First-principles data

Fr2SiCl6 (Fm-3m), neutral Fr vacancy, 36-atom cell, from the pure elements / SCAN+rVV10 (remark: doubtful: it includes the strain energy of another functional's geometry) / formation energy: 6.11 eV
As1 Pt1 Sr1 (P-6m2, no. 187), (11-20) face, 6.4 Å film / r²SCAN / WF: 3.62 eV
Al7 As7 In1 P1 (Cm, no. 8), neutral phosphorus antisite on the arsenic site (site 4 of 5), 32-atom cell, from the pure elements / PET-MAD-S 1.6+D3(BJ) (machine-learned potential) / formation energy: -0.15 eV
AlIn3Ga6P10 (P1) / MACE-MPA-0+D3(BJ) (machine-learned potential) / isotropic shear modulus μ (Hill approximation): 38.77 GPa / E_VRH: 100.5 GPa / maximum phonon frequency at Γ (simulation cell): 423.0 cm-1 / alloy formation enthalpy from the Imm2 parent compounds In₂Ga₃P₅ and Al₂Ga₃P₅: 1.786 meV/atom / Poisson's ratio νH in the Hill approximation: 0.297 / theoretical Vickers hardness (Hv, empirical model): 5.854 GPa
Au2Bi3 (P63/mmc), neutral Bi vacancy (6-fold site), 30-atom cell, Au-rich / PBEsol / formation energy: 1.08 eV
Al6 Ni1 (R-3, no. 148) / r²SCAN / cell length a: 7.293 Å / lattice parameter c: 6.713 Å / theoretical density: 3.553 g/cm3 / ⟨dNN⟩: 2.662 Å / shortest interatomic contact: 2.652 Å
In7 P2 Sb5 (Cm, no. 8) / HSE06 / calculated highest occupied to lowest unoccupied eigenvalue gap: 0.037 eV
Al1 Zn1 (P4/nmm, no. 129), (100) face, 9.8 Å film / LDA / calculated band gap: 0.00 eV
Ti2NbMo3 (C2) / r²SCAN / cell length a: 4.383 Å / lattice parameter b: 13.82 Å / lattice parameter c: 3.206 Å
Ni7 Ru1 (Fm-3m, no. 225), palladium substitutional on ruthenium, 1 in 4 / PBEsol / substitutional energy: -0.60 eV
Sb6 Se1 Te8 (C2/m, no. 12), two-dimensional (2D) nanosheet, 2 layers / PBEsol+D3(BJ) / IP: 4.84 eV
Cu7 P1 (Fm-3m, no. 225), neutral copper antisite on the phosphorus site, 32-atom cell, P-rich / r²SCAN / formation energy: -0.45 eV